Crystal; Symmetry; Case; Theory; Remark; Interstitial He–vacancy binding energy without zero-point correction (positive = attractive) [eV]; Trapping energy of interstitial helium at the vacancy (positive if trapping is favourable, including r2SCAN zero-point energy) [eV]
Ni2Al3; P-3m1, #164; He bound to the Ni vacancy, He coordination: 8 Al + 5 Ni; RPBE on rescaled r2SCAN geometries; "not checked against measurements; a site further from the vacancy may bind it more"; 0.00; 0.00
IrO2; P42/mnm; He trapped at a vacancy of Ir, He next to 6 O; PBEsol on rescaled r2SCAN geometries; not checked against measurements; 1.02; 1.03